Computed values

antifluorite dicalcium germanide, -0.75% biaxial strain parallel to (001); GLLB-SC; calculated minimum direct band gap 1.488 eV
Pt2Ti2GeSi (R3m), -3% (0001) biaxial strain, out-of-plane dimension fixed; DFT-LDA; calculated minimum direct band gap 1.183 eV
SnIn2S (I-42d), -0.75% biaxial strain parallel to (001); mBJ; calculated minimum direct band gap 0.265 eV
Cu2GeSe2Te (Imm2); HSE06 hybrid DFT (remark: doubtful); calculated minimum direct band gap 0.605 eV
GaScN2 (P2/m), -2.4% biaxial strain parallel to (100); DFT-LDA; calculated minimum direct band gap 1.185 eV
Mg4SSe3 (Cm); HSE06 hybrid DFT; calculated minimum direct band gap 3.693 eV
AuRb2Br (Cmcm); DFT (PBEsol); calculated minimum direct band gap 0.229 eV
InAg5F8 (C2/m); DFT-LDA (remark: doubtful: the gap is so narrow that the bands may be crossed or inverted); calculated minimum direct band gap 0.164 eV
magnesite (MgCO3) (R-3c), +1.5% biaxial strain in the (0001) plane, other dimensions held; GLLB-SC; calculated minimum direct band gap 8.949 eV
SnGe4S2Te3 (Cm); HSE06 hybrid DFT; calculated minimum direct band gap 0.626 eV
Rb2AgTlI4 (P2/m), on the lattice of Rb2KTlI4; HSE06 hybrid DFT; calculated minimum direct band gap 3.850 eV
Sn2SiGeO8 (I-4m2); rVV10; calculated minimum direct band gap 1.116 eV
AlBNAs (R3m), -3% biaxial strain parallel to (11-20); HSE06 hybrid DFT; calculated minimum direct band gap 1.591 eV
VMgPO2F8 (Cm); GW (G0W0 from r2SCAN); calculated minimum direct band gap 6.846 eV
ZnMgSe2 (R-3m), -1.2% biaxial strain parallel to (10-10); HSE06 hybrid DFT; calculated minimum direct band gap 1.550 eV
ScInS2 (R-3m), -0.5% biaxial strain in the (0001) plane; TASK; calculated minimum direct band gap 2.002 eV